formula & symmetry & system & functional & remark & transition level ε(−1/0) measured from the VBM [eV] & pressure coefficient of the (0/-1) transition level relative to the valence band maximum [meV/GPa] & pressure dependence of the (0/-1) level depth below E$_C$, d(E$_C$ − E$_T$)/dP [meV/GPa] \\
\hline
monoclinic hafnium(IV) oxide & #14 & defect pair of C on the O site and Cu in an interstitial position, lowest-energy configuration for each charge state & r2SCAN meta-GGA & not checked against measurements & 2.23 & 15 & -10 \\